Calculated properties

## Mg2CdZn2S5 in I-4m2
N12 results
hole effective mass (harmonic mean over directions): 0.585 m_e

## AlIn3Ge4O14 in R-3m
r²SCAN results
hole effective mass (harmonic mean over directions): 2.113 m_e

## BaSrTlInI6 in R3
PBEsol results
hole effective mass (harmonic mean over directions): 0.981 m_e
G_VRH: 2.76 GPa
modulus of elasticity (Hill average): 7.80 GPa
c11: 20.21 GPa
c12: 15.69 GPa
c13: 12.87 GPa

## SrAl2As2 in P63/mmc
r²SCAN+D3(BJ)-ATM results
hole effective mass (harmonic mean over directions): 0.188 m_e

## Tl2HgSe2 in Pbam
rev-vdW-DF2 results
hole effective mass (harmonic mean over directions): 1.724 m_e

## Ag2Cd3HgAl2S8 in Pm
HSE06 results
hole effective mass (harmonic mean over directions): 0.487 m_e
ΔH_mix relative to AgCd2AlS4 (Ama2) and AgHg2AlS4 (Ama2): -1.905 meV atom⁻¹

## InGa4P4As in R3m
r²SCAN results
hole effective mass (harmonic mean over directions): 0.220 m_e

## Sr2CaGa2P4 in P1
SCAN+rVV10 results
hole effective mass (harmonic mean over directions): 0.340 m_e